DFT results

ML SnSe (structure type: SnS), at +1% biaxial strain, uniform polarization reversal at fixed lattice, s is the path length over all atoms by r²SCAN+rVV10 (remark: not checked against measurements) -> metal polar displacement (armchair, s = 0.14 Å) 0.33 angstrom, metal polar displacement (armchair, s = 0.27 Å) 0.23 angstrom, metal polar displacement (armchair, s = 0.45 Å) 0.09 angstrom, metal polar displacement (armchair, s = 0.56 Å) 0.03 angstrom, metal polar displacement (armchair, s = 0.66 Å) 0.00 angstrom